Q: What does HSE06 on r²SCAN geometries give for an O atom (bonded to 2 Ga and 2 Zn at 1.86 to 2.37 Å) in amorphous Ga-Zn oxide (Ga:Zn = 1:2) (defect-free, quenched sample 3) (remark: such values missed their lab check; a learned potential made the glass)?
A: The ¹⁷O quadrupolar coupling constant C_Q is 3.87 MHz.

Task: estimate the HSE06-D3(BJ)//r²SCAN+rVV10 result for the reaction Hf* + 4 F* + 2 HNMe2(g) → HfF2(NMe2)2(g) + 2 HF(g) at the added Hf atom (originally bonded to 6 F) on HfF₄(100) plus one HfF₄ unit (1.52 nm² surface cell) (remark: r2SCAN+rVV10 missed its lab check on which materials etch).
Answer: overall reaction energy per removed atom 3.83 eV

Task: estimate the ωB97X-D3(BJ) result for the gas-phase abstraction pathway from Nb(CH₃)₃Cl₂ + H to Nb(CH₂)(CH₃)₂Cl₂ + H₂ (remark: a species has a lower, rearranged form).
Answer: reaction entropy change ΔS at 298 K and a pressure of 1 bar 29.5 J/(mol K) and reaction zero-point energy change ΔE_ZPE -7.7 kJ/mol

Task: estimate the DFT-r2SCAN result for an O atom (bonded to 1 In and 3 Zn; 2.90 Å from the defect) (the lower in coupling of 2 such) at an O vacancy holding two H (charge +2; as one H on metal and a hydroxyl; the missing O was bonded to 1 In and 3 Zn; nearest metals Zn at 1.9 Å, Zn at 2.0 Å, In at 2.2 Å, Zn at 2.2 Å and Zn at 2.8 Å) in amorphous In-Zn oxide (In:Zn = 1:2) (remark: such values missed their lab check; a learned potential made the glass; the sign means little, as η is near 1).
Answer: ¹⁷O quadrupolar coupling constant C_Q -1.50 MHz and η (EFG) 0.90